DFT-HSE06 run on Pb4AtI7 (#8) finished: calculated Eg = 2.8 eV